Q: What does HSE06+D3 give for a freestanding sheet of MgSn2O3 [Pmm2] (number of layers: 1)?
A: The calculated Eg^dir is 3.420 eV.

Q: What does HSE06 hybrid DFT give for the (010) ordered PbSnSe0.5Te1.5 surface [C2/m] (slab thickness = 11.1 Å)?
A: The calculated Eg^dir is 0.393 eV.

Task: estimate the HSE12 result for the (11-20) surface of LiYPo2 [R-3m] (13.1 Å film).
Answer: calculated Eg^dir 1.900 eV

Q: What does HSE06 hybrid DFT give for ordered LaP0.5As0.5 [P4/mmm] (remark: doubtful: the gap is so narrow that the bands may be crossed or inverted)?
A: The calculated Eg^dir is 0.090 eV.